With ωB97M-V/SMD//B3LYP-D4, we obtain for the intermediate in the aqueous cleavage of the Si-Cl bond of Si(SiH3)3-Cl (a cluster model of silicon after a halogen's etch) by HO2⁻ (keeping its O-O bond) (3 further explicit waters, etchant at 1 mol/L, associative path; at this point: adduct) a Si-Cl WBO (bond to leaving group) of 0.35, a central Si atomic charge (IAO) of 0.35 e, a charge of the departing Cl atom in the intrinsic atomic orbital basis of -0.65 e and a WBI(Si–O, new bond) of 0.41.

With ωB97M-V/SMD//B3LYP-D4, we obtain for the second transition state in the aqueous cleavage of the Si-Cl bond of Si(OSiH3)(OH)2-Cl (a cluster model of SiO2 with leftover Cl) by HF (3 further explicit waters, etchant at 1 mol/L, associative path; at this point: Si-Cl breaks) a Si-Cl WBO (bond to leaving group) of 0.34, a central Si atomic charge (IAO) of 1.89 e and a charge of the departing Cl atom in the intrinsic atomic orbital basis of -0.69 e.

Calculations on the second intermediate in the aqueous cleavage of the Si-Cl bond of SiCl2(OH)-Cl by water (helped by HF) (3 further explicit waters, etchant at 1 mol/L, associative path; at this point: adduct) with ωB97M-V/SMD//B3LYP-D4 yield a Si-Cl WBO (bond to leaving group) of 0.67, a central Si atomic charge (IAO) of 1.49 e and a charge of the departing Cl atom in the intrinsic atomic orbital basis of -0.48 e.

Calculations on the second intermediate in the aqueous cleavage of the Si-Cl bond of SiCl2(OH)-Cl by water (3 further explicit waters, in pure water, associative path; at this point: adduct) with ωB97M-V/SMD//B3LYP-D4 yield a Si-Cl WBO (bond to leaving group) of 0.48, a central Si atomic charge (IAO) of 1.49 e and a charge of the departing Cl atom in the intrinsic atomic orbital basis of -0.61 e.